| compound | symmetry | theory | volume [Å³ per atom] |
|---|---|---|---|
| HfIn2 | I41/amd | PBEsol | 21 |
| CaAg2Se2 | P-3m1 | r2SCAN | 23 |
| Pd4Al | P213 | PET-MAD-S 1.6 (machine-learned potential) | 15 |
| ZnSnO3 | C2 | SevenNet-0+D3(BJ) (machine-learned potential) | 17 |